{"formula": "YLuO3", "sg": "P3m1", "xc": "RPBE", "calculated smallest direct gap [eV]": 4.269}
{"formula": "BiN4NbZn2", "sg": "Pm", "case": "+1.5% equibiaxial strain in (010)", "xc": "DFT-PBE", "calculated smallest direct gap [eV]": 1.124}
{"formula": "gamma-CuI", "sg": "F-43m", "xc": "GW (G0W0 from PBE)", "calculated smallest direct gap [eV]": 1.900, "measured": "band gap = 3.12 eV (zincblende, 4 K, exciton absorption series)"}
{"formula": "BiSbSe3", "case": "two-dimensional (2D) nanosheet", "xc": "HSE06@PBE", "calculated smallest direct gap [eV]": 1.462}